Computed values

rhombohedral Zn2AuInO4 (R3m) | r²SCAN | mass of zinc liberated in step 1 relative to initial sample mass: 12.9 %
tetragonal RhPt3Zn4 (P4/mmm) | r²SCAN | mass of zinc liberated in step 1 relative to initial sample mass: 6.9 %